MS1 predicts that the (11-20) surface of MgPb2S3 [P-3m1] (12.0 Å film) (remark: doubtful: it includes the strain energy of another functional's geometry) has a γ_surf of 0.28 J/m^2.